DFT results

MoCo5 [Cmmm], in the unit cell of FeCo5 / LDA / net magnetization: 0.54 Bohr magnetons per atom
VHf2SeS5 [Cm], under 1 GPa pressure / TM / net magnetization: 0.11 Bohr magnetons per atom
Mn3Pt5 [P4/mmm] / LDA (remark: not the ground state) / net magnetization: 1.50 Bohr magnetons per atom
Nb2CoAl4 [Cm], ferromagnetic order / PBEsol / net magnetization: 0.06 Bohr magnetons per atom